DFT results

Zn2TiO4 (P4322), +1.5% biaxial strain in the (001) plane; DFT-PBEsol (remark: doubtful); hole mass (harmonic mean over directions): 2.513 m_e